{"compound": "In2GaAlP4", "space_group": "P-4m2", "method": "PBE", "hole effective mass (harmonic mean over directions) [mₑ]": 0.199, "isotropic shear modulus μ (Hill approximation) [GPa]": 38.66, "Young's modulus E in the Hill approximation [GPa]": 97.70, "C11 [GPa]": 128.2, "C12 [GPa]": 27.09}
{"compound": "bismuthinite (Bi2S3)", "space_group": "Pnma", "method": "RPBE", "hole effective mass (harmonic mean over directions) [mₑ]": 1.421}